DFT results

An O atom (bonded to 1 In and 3 Ga; to 1 In and 2 Ga without the defect; 3.73 Å from the defect) at interstitial H (charge +1; as a hydroxyl; nearest metals Zn at 2.5 Å, In at 2.6 Å, Ga at 3.0 Å, In at 3.0 Å and In at 3.2 Å) in amorphous InGaZnO4 was studied in r²SCAN (remark: such values missed their lab check; a learned potential made the glass; includes a lasting rearrangement of the glass), where its quadrupole coupling C_Q of ¹⁷O equals 2.75 MHz and its field-gradient asymmetry η equals 0.64.
Within PBEsol, In at the coincidence interface of Cu(111) with N-terminated WC-type TaN(0001) (one solute atom per 0.66 nm², matched at 4:3 surface cells, rotated by 30°, TaN strained by -0.6% and -0.6%) (remark: the same calculation in r2SCAN missed its lab check; an idealized interface, with no sites tried inside the TaN; the fracture surfaces are metastable) is found to have a Rice-Wang change in the work of separation per solute atom (negative if embrittling) (solute on the Cu fracture surface) of -1.19 eV.
Within transition-state theory on optB88-vdW//r2SCAN+rVV10, the reaction [C5H13O2Si]* + Ru(tmm)(CO)3 → [C5H13O2Si]Ru(tmm)(CO)2* + CO (Ru(tmm)(CO)3 = tricarbonyl(trimethylenemethane)ruthenium) at a full inhibitor layer of trimethoxy(propyl)silane (bound by Si(nPr)(OMe)3 + H* → SiC5H13O2* + CH4O; 1.6 per nm²) on amorphous Ta2O5 with 4.7×10¹⁴ OH/cm² (1.27 nm² cell, gas at 10 Pa) (remark: not checked against measurements; an unconfirmed saddle; one patch of a glass that a learned potential made; the slab has a lower form; with estimated vibrations) is found to have a log10 of the rate constant of the reaction from the adsorbed state in s⁻¹ (250 °C) of -4.6.
Within r2SCAN+rVV10, a single Ar atom on freestanding graphene with one N-substituted nanopore (six-carbon ring removed, all 6 rim C atoms replaced) is found to have a zero-point correction to the energy relative to the free gas (at the transition state for passing through) of 0.024 eV.
the gas-phase dissociation TaMeCl2 → TaCl2 + CH3 was studied in PBE0-D3(BJ)//ωB97X-D3(BJ) (remark: not checked against measurements; a ground state's spin is unsure), where its bond dissociation energy at 0 K equals 3.00 eV.
Mg on Ga's site next to O on N's site in wurtzite GaN (P63mc) (charge 0, atom: Mg with 3 N at 2.01 to 2.03 Å and 1 O at 2.05 Å, part of the defect) was studied in PBEsol ΔSCF on r2SCAN geometries (remark: such values missed their lab check, which had only other elements; the frozen core may make Mg's shifts 10 to 20% too large), where its core-level Mg 2p binding-energy shift (relative to Mg on Ga's site at charge -1) equals 0.92 eV.
Within LDA, defective BaTiO3 in the perovskite structure with 1 O vacancy and 1 Ti-site Ba per 8 f.u. (lowest arrangement found, stress-free, space group Cm, pseudocubic axes a ≤ b ≤ c, single domain at 0 K and fixed strain) (remark: the same calculation in r2SCAN+rVV10 missed its lab check; the cell is polar, so this may be a frozen ferroelectric's response; its symmetry isn't settled) is found to have a lowest principal static permittivity of 18.4, a middle principal static permittivity of 60.2 and a lower bound on the highest principal static permittivity of 77.
B on Si's site next to a vacancy of O in α-quartz SiO2 (P3221) (in its lowest form at each charge) was studied in r²SCAN (remark: not checked against measurements), where its relaxation volume (charge +1, Fermi level at the valence band top) equals -8.2 Å³, its relaxation volume (charge +1, Fermi level at the conduction band bottom) equals 6.7 Å³, its slope of the formation energy with tensile biaxial strain in the (001) plane (charge +1, Fermi level at the valence band top) equals 26 meV/%, its slope of the formation energy with tensile strain under uniaxial stress along [100] (charge +1, Fermi level at the valence band top, minimum over orientations) equals -34 meV/% and its slope of the formation energy with tensile strain under uniaxial stress along [100] (charge +1, Fermi level at the valence band top, maximum over orientations) equals 72 meV/%.
Within B2GP-PLYP-D3(BJ)//ωB97X-D3(BJ), the gas-phase dissociative electron attachment e⁻ + ZnEt(vinyl) → ZnEt⁻ + C2H3 (remark: not checked against measurements) is found to have a thermochemical threshold energy at 0 K of 2.65 eV.
the reactant complex of the gas-phase abstraction Pt(MeCp)(CH3)3 + CH3 → Pt(cyclo[C(CH2)CHCHCHCH])(CH3)3 + CH4 (doublet) was studied in ωB97X-D3(BJ), where its entropy at 298 K and 1 bar relative to the separated reactants equals -107.8 J/(mol K), its total Hirshfeld charge on the first reactant's atoms equals -0.01 e and its net spin population on the first reactant's atoms equals 0.03.
Within a collision-limit estimate on CCSD(T)//PBE0-D3(BJ), the gas-phase reaction LiBr → Li + Br (remark: not checked against measurements) is found to have a log10 of an upper bound on the high-pressure rate constant in s⁻¹ (200 °C) of -30.1, a log10 of an upper bound on the high-pressure rate constant in s⁻¹ (300 °C) of -22.2 and a log10 of an upper bound on the high-pressure rate constant in s⁻¹ (400 °C) of -16.7.
Substitutional Mg on the Ga site in beta-gallium(III) oxide (C2/m) (on the Ga site with 6 O neighbours at a mean 2.00 Å, net spin 1 μB at charge 0 and 0 μB at charge -1) was studied in HSE06 + one-dimensional multiphonon theory (remark: the carrier changes its orbital on the way; the host also self-traps holes; this level is far from its measurements; from an extrapolated curve; near or past the s-wave limit, so it only shows fast capture; such values missed their lab check badly, and real capture can be far faster), where its direct multiphonon capture cross-section at 300 K (hole capture at charge -1) equals 1.1e-12 cm², its direct multiphonon capture cross-section at 150 K (hole capture at charge -1) equals 2.1e-12 cm², its direct multiphonon capture cross-section at 450 K (hole capture at charge -1) equals 6.9e-13 cm², its direct multiphonon capture coefficient at 300 K (hole capture at charge -1) equals 6.4e-06 cm³/s and its activation energy of the capture cross-section near 300 K (hole capture at charge -1) equals -0.03 eV.